- WNiSrBaO₆ (space group F4̄3m): r2SCAN+U, with HSE06's ε∞ static dielectric constant 22.7
- BeCd₄Te₅ (space group I4̄), temperature: 900, bands: hse06, doping: 19: Boltzmann transport with scattering in proportion to the density of states (r2SCAN's bands fitted to HSE06's, with spin-orbit coupling) Seebeck coefficient at 900 K and an electron concentration of 10¹⁹ cm⁻³ (scattering rate proportional to the DOS) -129 μV K⁻¹, Seebeck coefficient α at nh = 10¹⁹ cm⁻³ and T = 900 K with relaxation time τ ∝ 1/DOS 356 μV K⁻¹
- Cu₃Ni (space group Pm3̄m): DFT-r2SCAN G-modulus 58 GPa, modulus of elasticity in tension 158 GPa
- BaSI (space group Immm): DFT-HSE06 calculated bandgap energy 3.24 eV